Crystal & Case & Method & Remark & Formation energy of the final state from the neutral dangling bond and gas-phase NH$_3$ [eV] \\
\hline
Si₂Ge≡Ge• centre near the SiO$_2$/relaxed Si$_{0.25}$Ge$_{0.75}$(001) interface & 1.4 Å into the Si0.25Ge0.75 from interface 1, total charge 0, reaction: Ge• + NH3 → Ge-NH2 + H & HSE06 hybrid DFT & one path at one site in one model; the bonds that change differ from those named; the released atom ends up bonded, not free; an end point may not be fully relaxed; the products have a lower arrangement; not checked against measurements & 1.01 \\
Si dangling bond with three Si back-bonds in the near-interface region of Si(001) covered by SiO$_2$, model 3 & 0.8 Å into the Si from interface 2, total charge 0, reaction: Si• + NH3 → Si-NH2 + H & HSE06 hybrid DFT & one path at one site in one model; the bonds that change differ from those named; the released atom ends up bonded, not free; the products have a lower arrangement; not checked against measurements & 0.70 \\